First-principles data

BEEF-vdW, on RPBE's structures predicts that a (111)-oriented cubic RuRh7As4 surface (space group P-43m) (slab: large) has a BEEF-vdW hydrogen adsorption energy E_ads of -0.25 eV, a BEEF-vdW sulfur adsorption energy E_ads of -0.99 eV and a ΔE_H* − ΔE_S* from BEEF-vdW of 0.73 eV.

BEEF-vdW, on RPBE's structures gives a (111)-oriented tetragonal YAgSn2 surface (space group P4/mmm) (slab: large) a BEEF-vdW hydrogen adsorption energy E_ads of 0.16 eV, a CO adsorption energy (BEEF-vdW) of -0.83 eV and a BEEF-vdW adsorption energy difference E_ads(H) − E_ads(CO) of 0.99 eV.

BEEF-vdW, on RPBE's structures predicts that a (0001)-oriented 1T-Ta2CS2 surface (slab: large) has a BEEF-vdW hydrogen adsorption energy E_ads of 1.03 eV.

BEEF-vdW, on RPBE's structures predicts that a (100)-oriented tetragonal Pt12Si5 surface (space group P4/n) has a BEEF-vdW hydrogen adsorption energy E_ads of -0.14 eV, a CO adsorption energy (BEEF-vdW) of -1.43 eV and a BEEF-vdW adsorption energy difference E_ads(H) − E_ads(CO) of 1.28 eV.

BEEF-vdW, on RPBE's structures predicts that a (0001)-oriented trigonal Hf5Ti2Sn2N6 surface (space group P-3m1) (slab: large) has a BEEF-vdW hydrogen adsorption energy E_ads of 0.33 eV, an OH adsorption energy (BEEF-vdW) of 0.22 eV and a BEEF-vdW adsorption energy difference E_ads(H) − E_ads(OH) of 0.10 eV.

BEEF-vdW, on RPBE's structures predicts that a (100)-oriented orthorhombic Ru4AlGe3 surface (space group Pmmm) has a BEEF-vdW hydrogen adsorption energy E_ads of -0.12 eV, a BEEF-vdW sulfur adsorption energy E_ads of -0.93 eV and a ΔE_H* − ΔE_S* from BEEF-vdW of 0.80 eV.

BEEF-vdW, on RPBE's structures predicts that a (01-18)-oriented rhombohedral Th4CN3 surface (space group R-3m) (slab: large) has a BEEF-vdW hydrogen adsorption energy E_ads of -0.48 eV, a BEEF-vdW nitrogen adsorption energy E_ads of -1.43 eV and a ΔE_H* − ΔE_N* from BEEF-vdW of 0.95 eV.

BEEF-vdW, on RPBE's structures predicts that a (010)-oriented orthorhombic Sr3NiCu2 surface (space group Cmcm) has a BEEF-vdW hydrogen adsorption energy E_ads of -0.36 eV, a N2 adsorption energy (BEEF-vdW) of -0.48 eV and a BEEF-vdW adsorption energy difference E_ads(H) − E_ads(N2) of 0.12 eV.

BEEF-vdW, on RPBE's structures predicts that a (010)-oriented orthorhombic LiFeVO4 surface (space group Pnma) has a BEEF-vdW hydrogen adsorption energy E_ads of 0.34 eV.

BEEF-vdW, on RPBE's structures gives the (103) surface of ZrGa2 (space group Imma) (slab: large) a BEEF-vdW hydrogen adsorption energy E_ads of -0.32 eV.

BEEF-vdW, on RPBE's structures gives a (0001)-oriented rhombohedral Ti3C2O2 surface (space group R-3m) (slab: large) a BEEF-vdW hydrogen adsorption energy E_ads of -0.19 eV.

BEEF-vdW, on RPBE's structures predicts that a (10-110)-oriented rhombohedral Zr5C3N2 surface (space group R-3m) has a BEEF-vdW hydrogen adsorption energy E_ads of -0.21 eV, a BEEF-vdW nitrogen adsorption energy E_ads of -0.33 eV and a ΔE_H* − ΔE_N* from BEEF-vdW of 0.12 eV.

BEEF-vdW, on RPBE's structures predicts that the (0001) surface of Ti17Ta3PtAu11C16 (space group P3m1) has a BEEF-vdW hydrogen adsorption energy E_ads of 0.26 eV, an OH adsorption energy (BEEF-vdW) of 0.64 eV and a BEEF-vdW adsorption energy difference E_ads(H) − E_ads(OH) of -0.39 eV.

BEEF-vdW, on RPBE's structures gives a (10-14)-oriented rhombohedral Ti2CO surface (space group R-3m) (slab: large) a BEEF-vdW hydrogen adsorption energy E_ads of 0.12 eV.

BEEF-vdW, on RPBE's structures predicts that a (110)-oriented cubic BaPtSb surface (space group P2_13) (slab: large) has a BEEF-vdW hydrogen adsorption energy E_ads of -0.18 eV, a CO adsorption energy (BEEF-vdW) of -1.06 eV and a BEEF-vdW adsorption energy difference E_ads(H) − E_ads(CO) of 0.88 eV.

BEEF-vdW, on RPBE's structures predicts that a (001)-oriented tetragonal Y2ZrRu2Ag2 surface (space group I4/mmm) (slab: large) has a BEEF-vdW hydrogen adsorption energy E_ads of 0.15 eV, a CO adsorption energy (BEEF-vdW) of -0.06 eV and a BEEF-vdW adsorption energy difference E_ads(H) − E_ads(CO) of 0.20 eV.